Calculated properties

Formula, Space group, Case, Functional, Remark, Result, lab value
AlSb (aluminum antimonide), "P3m1, no. 156", -, HSE06, -, calculated maximum gap around the Fermi energy 1.743 eV; calculated HOMO-LUMO gap 1.743 eV, "AlSb (F-43m): band gap 1.63 eV (300 K, bulk)"
HAlO2, Pa-3, "(001) surface, 11.9 Å film", r2SCAN, -, conduction band minimum below the vacuum level 2.29 eV, -
In₂Si₂O₇ (indium disilicate), "C2/m, no. 12", "(110) facet, slab thickness = 15.6 Å", PW91, -, conduction band minimum below the vacuum level 4.94 eV, -
(110) ScTaGa₂As₂ surface, "F222, no. 22", slab thickness = 4.4 Å, PBEsol, -, mean nearest-neighbor separation 2.558 Å; height difference between the highest and lowest nuclei in the film 3.098 Å; minimum distance between any two atoms 2.485 Å, -
galena (PbS), Fm-3m, "In substituting for Pb, 6.25% In", PBE, doubtful, total spin moment ms of the cell 0.496 μB; largest local magnetic moment (spin contribution) 0.127 μB, -
(112̄0) La₂YLuO₆ surface, "P3m1, no. 156", slab thickness = 3.8 Å, PBE, -, surface energy σ 0.87 J/m^2, -
(112̄0) Zr₂NC surface, "R3̄m, no. 166", slab thickness = 6.5 Å, PBEsol, -, surface energy σ 3.22 J/m^2, -
ordered Co₃NiSi₁.₅Ge₀.₅, "Pm, no. 6", -, PBEsol, -, average volume per atom 10.6 A^3/atom, -